Simulation summary

Formula, Space group, Theory, Lowest Γ-point phonon frequency excluding acoustic modes (imaginary reported as negative) [1/cm], Mean high-frequency relative permittivity, Isotropically averaged refractive index n(λ → ∞)
CsHHfF6, P1, GGA-PBEsol, 25.48, 1.994, 1.412